Q: What does r2SCAN give for Sr2NiSn2 (space group C2/m)?
A: The worst-axis resistivity scaling figure of merit ρ_0 × λ is 45.0 ×10⁻¹⁶ Ω m².

Task: estimate the r2SCAN result for LaAu4In5 (space group C2/m).
Answer: worst-axis resistivity scaling figure of merit ρ_0 × λ 27.0 ×10⁻¹⁶ Ω m²

Task: estimate the r2SCAN result for V5In (space group Cmmm).
Answer: worst-axis resistivity scaling figure of merit ρ_0 × λ 33.6 ×10⁻¹⁶ Ω m²

Task: estimate the r2SCAN result for ScMnZn11 (space group C2/m).
Answer: worst-axis resistivity scaling figure of merit ρ_0 × λ 28.9 ×10⁻¹⁶ Ω m²